TiMoSi2 (titanium molybdenum silicide) (P2_1/m, #11), (010) surface, 4.0 Å thick layer / LDA / mean distance to the nearest neighbour: 2.503 Å / distance between the film's outermost nuclei: 2.904 Å / shortest distance between two atoms: 2.482 Å
SnGe2Te3 (Cm, #8), (010) surface, 4.3 Å thick layer / PBE / mean distance to the nearest neighbour: 2.874 Å / distance between the film's outermost nuclei: 2.425 Å / shortest distance between two atoms: 2.835 Å